DFT results

r2SCAN+rVV10 run on tetragonal CsRb2VSe4 in No. 121 finished: electron DOS mass mde = 1.3 m₀, electron effective density of states (Nc) at 300 K = 3.6e+19 cm⁻³, energy separation to the next conduction band = 0.03 eV, hole effective mass = 1.5 m₀, hole DOS mass mdh = 1.5 m₀, effective DOS Nv (T = 300 K) = 4.4e+19 cm⁻³
r2SCAN+rVV10 run on monoclinic Tl2AgPaS4 in No. 10 finished: electron DOS mass mde = 2.6 m₀, electron effective density of states (Nc) at 300 K = 1.1e+20 cm⁻³, energy separation to the next conduction band = 0.09 eV, hole effective mass = 0.53 m₀, hole DOS mass mdh = 0.86 m₀, effective DOS Nv (T = 300 K) = 2e+19 cm⁻³
r2SCAN meta-GGA run on tetragonal Cu2HgCl4 in No. 111 finished: electron DOS mass mde = 0.34 m₀, electron effective density of states (Nc) at 300 K = 4.9e+18 cm⁻³, energy separation to the next conduction band = 3.56 eV, hole effective mass = 2.9 m₀, hole DOS mass mdh = 5.1 m₀, effective DOS Nv (T = 300 K) = 2.9e+20 cm⁻³
r2SCAN meta-GGA run on rhombohedral RbDyO2 in No. 166 finished: electron DOS mass mde = 1.3 m₀, electron effective density of states (Nc) at 300 K = 3.7e+19 cm⁻³, energy separation to the next conduction band = 2.53 eV, hole effective mass = 2.1 m₀, hole DOS mass mdh = 6.7 m₀, effective DOS Nv (T = 300 K) = 4.4e+20 cm⁻³
r2SCAN+rVV10 run on CsNaTlBr3 in P21/m finished: electron DOS mass mde = 1.7 m₀, electron effective density of states (Nc) at 300 K = 5.4e+19 cm⁻³, energy separation to the next conduction band = 0.04 eV, hole effective mass = 3.4 m₀, hole DOS mass mdh = 5.7 m₀, effective DOS Nv (T = 300 K) = 3.4e+20 cm⁻³
r2SCAN+rVV10 run on cubic Tl2SnCl6 in No. 225 finished: electron DOS mass mde = 0.44 m₀, electron effective density of states (Nc) at 300 K = 7.3e+18 cm⁻³, energy separation to the next conduction band = 4.01 eV, hole effective mass = 1.5 m₀, hole DOS mass mdh = 5.6 m₀, effective DOS Nv (T = 300 K) = 3.3e+20 cm⁻³
r2SCAN+rVV10 run on ZnCl2 in Pna21 finished: electron DOS mass mde = 0.44 m₀, electron effective density of states (Nc) at 300 K = 7.3e+18 cm⁻³, energy separation to the next conduction band = 1.30 eV, hole effective mass = 2.6 m₀, hole DOS mass mdh = 3.4 m₀, effective DOS Nv (T = 300 K) = 1.5e+20 cm⁻³
r2SCAN+rVV10 run on orthorhombic Ba3SeS2 in No. 71 finished: electron DOS mass mde = 1.0 m₀, electron effective density of states (Nc) at 300 K = 2.6e+19 cm⁻³, energy separation to the next conduction band = 0.44 eV, hole effective mass = 0.91 m₀, hole DOS mass mdh = 2.1 m₀, effective DOS Nv (T = 300 K) = 7.8e+19 cm⁻³